## film of hexagonal VP(10-10) on hexagonal close-packed Lu(0001)
r2SCAN+rVV10 results
work of separation: 3.10 J/m²
shortest distance across: 2.62 Å
contact potential: 1.33 eV

## film of tetragonal TiH2(112) on tetragonal Ti5Si4(001)
r2SCAN+rVV10 results
work of separation: 2.85 J/m²
shortest distance across: 1.88 Å
contact potential: -0.17 eV